{"formula": "trigonal Al4GaBSb6", "sg": "#156", "xc": "GGA-PBEsol", "polycrystalline shear modulus in the Voigt-Reuss-Hill approximation [GPa]": 30.35, "E_VRH [GPa]": 77.34, "c11 [GPa]": 98.57, "c12 [GPa]": 36.80, "c13 [GPa]": 31.43, "c33 [GPa]": 118.2}
{"formula": "orthorhombic Al3In2As4Sb", "sg": "#44", "xc": "PET-OMat-S (machine-learned potential)", "polycrystalline shear modulus in the Voigt-Reuss-Hill approximation [GPa]": 30.76, "E_VRH [GPa]": 77.74, "VRH Poisson's ratio": 0.264, "estimated Vickers hardness (empirical correlation) [GPa]": 4.645, "speed of sound (longitudinal, polycrystalline) [km s⁻¹]": 4.623, "v_t (polycrystal) [km s⁻¹]": 2.620}